DFT (r2SCAN) run on Zr4PtCu (space group P4/mmm), neutral Cu vacancy, 24-atom cell, from the pure elements finished: formation energy = 1.19 eV
hybrid DFT (HSE06) run on tetragonal Sc₃CoIn₂ (space group P4/mmm, tetragonal), In_Co× defect, supercell size: 24 atoms, reference: pure elements (remark: doubtful: it includes the strain energy of another functional's geometry) finished: formation energy = 1.06 eV